Simulation summary

Crystal	Symmetry	Case	Theory	Remark	Result
Cu9Al27As17PSe18	Pmm2	(001) surface	r2SCAN meta-GGA	may be polar	γ_surf 0.9 J m⁻²
Ni5RhIn3Pb3	No. 25	-	r2SCAN meta-GGA	-	heat of formation -0.1 eV per atom
Sc3PS2	No. 71	anion: S	r2SCAN meta-GGA	-	ΔE_hydrolysis (to H2S) -1.90 eV per H₂O
orthorhombic Sr2Si	-	temperature: 300	r2SCAN meta-GGA	-	κ_L along c at 300 K (r2SCAN-BTE) 1.51 W/m·K
Li3V5O10	No. 1	-	r²SCAN+U	-	computed band gap 0.6 eV
Gd2Ni2In	No. 65	-	r2SCAN meta-GGA	-	magnetic moment per atom 0.0 Bohr magnetons per atom
Ca7Sn4VSe16	No. 12	-	HSEsol	-	computed band gap 1.1 eV
Ba3InN	No. 12	-	r²SCANh	-	computed band gap 0.0 eV